Simulation summary

Formula	Space group	Method	Result
PdAu$_{15}$	#187	r2SCAN	√⟨u²⟩ per Cartesian component for Pd at 0 K 0.040 Å; √⟨u²⟩ per Cartesian component for Au at 0 K 0.035 Å
SrPd$_2$Si$_2$	#139	r2SCAN	√⟨u²⟩ per Cartesian component for Sr at 0 K 0.040 Å; √⟨u²⟩ per Cartesian component for Pd at 0 K 0.041 Å; √⟨u²⟩ per Cartesian component for Si at 0 K 0.052 Å
Ag$_2$CdGeS$_4$	#33	r2SCAN	√⟨u²⟩ per Cartesian component for Ag at 0 K 0.057 Å; √⟨u²⟩ per Cartesian component for Cd at 0 K 0.048 Å; √⟨u²⟩ per Cartesian component for Ge at 0 K 0.042 Å; √⟨u²⟩ per Cartesian component for S at 0 K 0.055 Å
AgPO$_3$	#14	r2SCAN	√⟨u²⟩ per Cartesian component for Ag at 0 K 0.051 Å; √⟨u²⟩ per Cartesian component for P at 0 K 0.045 Å; √⟨u²⟩ per Cartesian component for O at 0 K 0.065 Å
Sr$_2$Fe$_2$OSe$_2$F$_2$	#139	r2SCAN	√⟨u²⟩ per Cartesian component for Sr at 0 K 0.042 Å; √⟨u²⟩ per Cartesian component for Fe at 0 K 0.049 Å; √⟨u²⟩ per Cartesian component for O at 0 K 0.063 Å; √⟨u²⟩ per Cartesian component for Se at 0 K 0.042 Å; √⟨u²⟩ per Cartesian component for F at 0 K 0.062 Å
In$_3$Te$_2$Se	#139	r2SCAN+rVV10	√⟨u²⟩ per Cartesian component for In at 0 K 0.046 Å; √⟨u²⟩ per Cartesian component for Te at 0 K 0.041 Å; √⟨u²⟩ per Cartesian component for Se at 0 K 0.051 Å
SrB$_4$O$_7$	#31	r2SCAN	√⟨u²⟩ per Cartesian component for Sr at 0 K 0.040 Å; √⟨u²⟩ per Cartesian component for B at 0 K 0.048 Å; √⟨u²⟩ per Cartesian component for O at 0 K 0.048 Å
TlErSe$_2$	#166	r2SCAN+rVV10	√⟨u²⟩ per Cartesian component for Tl at 0 K 0.045 Å; √⟨u²⟩ per Cartesian component for Er at 0 K 0.035 Å; √⟨u²⟩ per Cartesian component for Se at 0 K 0.043 Å
carbon nitride imide (C$_2$HN$_3$)	-	r2SCAN	√⟨u²⟩ per Cartesian component for C at 0 K 0.042 Å; √⟨u²⟩ per Cartesian component for H at 0 K 0.121 Å; √⟨u²⟩ per Cartesian component for N at 0 K 0.043 Å
ordered Sb$_2$Se$_{0.75}$S$_{2.25}$	#2	r2SCAN+rVV10	√⟨u²⟩ per Cartesian component for Sb at 0 K 0.044 Å; √⟨u²⟩ per Cartesian component for Se at 0 K 0.045 Å; √⟨u²⟩ per Cartesian component for S at 0 K 0.056 Å
Mn$_2$GeO$_4$	#62	r2SCAN+U	√⟨u²⟩ per Cartesian component for Mn at 0 K 0.045 Å; √⟨u²⟩ per Cartesian component for Ge at 0 K 0.036 Å; √⟨u²⟩ per Cartesian component for O at 0 K 0.057 Å
Al$_2$S$_3$	#141	r2SCAN	√⟨u²⟩ per Cartesian component for Al at 0 K 0.052 Å; √⟨u²⟩ per Cartesian component for S at 0 K 0.048 Å
HfZr2Pt4Sb4	I-42m	r2SCAN	√⟨u²⟩ per Cartesian component for Hf at 0 K 0.029 Å; √⟨u²⟩ per Cartesian component for Zr at 0 K 0.033 Å; √⟨u²⟩ per Cartesian component for Pt at 0 K 0.030 Å; √⟨u²⟩ per Cartesian component for Sb at 0 K 0.033 Å
BaCo$_2$(AsO$_4$)$_2$	#148	r2SCAN+U	√⟨u²⟩ per Cartesian component for Ba at 0 K 0.042 Å; √⟨u²⟩ per Cartesian component for Co at 0 K 0.041 Å; √⟨u²⟩ per Cartesian component for As at 0 K 0.035 Å; √⟨u²⟩ per Cartesian component for O at 0 K 0.059 Å
MgMnV(PO$_4$)$_2$F$_2$	#2	r2SCAN+U	√⟨u²⟩ per Cartesian component for Mg at 0 K 0.051 Å; √⟨u²⟩ per Cartesian component for Mn at 0 K 0.046 Å; √⟨u²⟩ per Cartesian component for V at 0 K 0.038 Å; √⟨u²⟩ per Cartesian component for P at 0 K 0.039 Å; √⟨u²⟩ per Cartesian component for O at 0 K 0.059 Å; √⟨u²⟩ per Cartesian component for F at 0 K 0.059 Å
K$_3$TaS$_4$	#62	r2SCAN+rVV10	√⟨u²⟩ per Cartesian component for K at 0 K 0.069 Å; √⟨u²⟩ per Cartesian component for Ta at 0 K 0.037 Å; √⟨u²⟩ per Cartesian component for S at 0 K 0.064 Å
Zn3MoN4	Pmn21	r2SCAN	√⟨u²⟩ per Cartesian component for Zn at 0 K 0.042 Å; √⟨u²⟩ per Cartesian component for Mo at 0 K 0.031 Å; √⟨u²⟩ per Cartesian component for N at 0 K 0.053 Å
Ca$_3$Ce$_2$ZrN$_6$	#12	r2SCAN	√⟨u²⟩ per Cartesian component for Ca at 0 K 0.046 Å; √⟨u²⟩ per Cartesian component for Ce at 0 K 0.030 Å; √⟨u²⟩ per Cartesian component for Zr at 0 K 0.035 Å; √⟨u²⟩ per Cartesian component for N at 0 K 0.060 Å
Zn3CoAl8O16	P-4m2	r2SCAN+U	√⟨u²⟩ per Cartesian component for Zn at 0 K 0.038 Å; √⟨u²⟩ per Cartesian component for Co at 0 K 0.038 Å; √⟨u²⟩ per Cartesian component for Al at 0 K 0.042 Å; √⟨u²⟩ per Cartesian component for O at 0 K 0.048 Å
KYS$_2$	#166	r2SCAN+rVV10	√⟨u²⟩ per Cartesian component for K at 0 K 0.059 Å; √⟨u²⟩ per Cartesian component for Y at 0 K 0.040 Å; √⟨u²⟩ per Cartesian component for S at 0 K 0.052 Å
SmZnPO	R-3m	r2SCAN	√⟨u²⟩ per Cartesian component for Sm at 0 K 0.031 Å; √⟨u²⟩ per Cartesian component for Zn at 0 K 0.046 Å; √⟨u²⟩ per Cartesian component for P at 0 K 0.047 Å; √⟨u²⟩ per Cartesian component for O at 0 K 0.055 Å
Zn$_3$BeS$_4$	#121	r2SCAN	√⟨u²⟩ per Cartesian component for Zn at 0 K 0.046 Å; √⟨u²⟩ per Cartesian component for Be at 0 K 0.068 Å; √⟨u²⟩ per Cartesian component for S at 0 K 0.048 Å
LiF	#225	r2SCAN	√⟨u²⟩ per Cartesian component for Li at 0 K 0.083 Å; √⟨u²⟩ per Cartesian component for F at 0 K 0.059 Å
KNdGeS$_4$	#4	r2SCAN+rVV10	√⟨u²⟩ per Cartesian component for K at 0 K 0.070 Å; √⟨u²⟩ per Cartesian component for Nd at 0 K 0.039 Å; √⟨u²⟩ per Cartesian component for Ge at 0 K 0.043 Å; √⟨u²⟩ per Cartesian component for S at 0 K 0.056 Å
NiScON	#123	r2SCAN	√⟨u²⟩ per Cartesian component for Ni at 0 K 0.041 Å; √⟨u²⟩ per Cartesian component for Sc at 0 K 0.039 Å; √⟨u²⟩ per Cartesian component for O at 0 K 0.057 Å; √⟨u²⟩ per Cartesian component for N at 0 K 0.051 Å
BiSiTe$_3$	#162	r2SCAN+rVV10	√⟨u²⟩ per Cartesian component for Bi at 0 K 0.039 Å; √⟨u²⟩ per Cartesian component for Si at 0 K 0.052 Å; √⟨u²⟩ per Cartesian component for Te at 0 K 0.043 Å
Ca$_2$ScNbO$_6$	#14	r2SCAN	√⟨u²⟩ per Cartesian component for Ca at 0 K 0.049 Å; √⟨u²⟩ per Cartesian component for Sc at 0 K 0.040 Å; √⟨u²⟩ per Cartesian component for Nb at 0 K 0.031 Å; √⟨u²⟩ per Cartesian component for O at 0 K 0.057 Å
CuPdF$_4$	#14	r2SCAN+rVV10	√⟨u²⟩ per Cartesian component for Cu at 0 K 0.046 Å; √⟨u²⟩ per Cartesian component for Pd at 0 K 0.038 Å; √⟨u²⟩ per Cartesian component for F at 0 K 0.065 Å
RbAuH4	C2/c	r2SCAN	√⟨u²⟩ per Cartesian component for Rb at 0 K 0.060 Å; √⟨u²⟩ per Cartesian component for Au at 0 K 0.048 Å; √⟨u²⟩ per Cartesian component for H at 0 K 0.168 Å
Li$_3$TaO$_4$	#13	r2SCAN	√⟨u²⟩ per Cartesian component for Li at 0 K 0.089 Å; √⟨u²⟩ per Cartesian component for Ta at 0 K 0.028 Å; √⟨u²⟩ per Cartesian component for O at 0 K 0.054 Å
Li$_3$Y$_3$HfS$_8$	#166	r2SCAN	√⟨u²⟩ per Cartesian component for Li at 0 K 0.115 Å; √⟨u²⟩ per Cartesian component for Y at 0 K 0.041 Å; √⟨u²⟩ per Cartesian component for Hf at 0 K 0.034 Å; √⟨u²⟩ per Cartesian component for S at 0 K 0.051 Å
Li$_2$SeO$_4$·H$_2$O	#4	r2SCAN	√⟨u²⟩ per Cartesian component for Li at 0 K 0.084 Å; √⟨u²⟩ per Cartesian component for H at 0 K 0.157 Å; √⟨u²⟩ per Cartesian component for Se at 0 K 0.041 Å; √⟨u²⟩ per Cartesian component for O at 0 K 0.071 Å